Task: estimate the DFT (r2SCAN) result for a neutral N monovacancy (V_N) (next to 1 Nb and 3 Ta) in C2N2NbTa3 (No. 156) (32 atoms/cell).
Answer: mean radial shift ⟨Δr⟩ of the defect's first neighbours (negative if inward) -0.061 Å and largest displacement of a host atom 0.310 Å

Task: estimate the DFT (LDA) result for As3Ti4 (No. 220).
Answer: electronic DOS in a window of about ±0.4 eV centered on the Fermi energy 0.828 states/eV per atom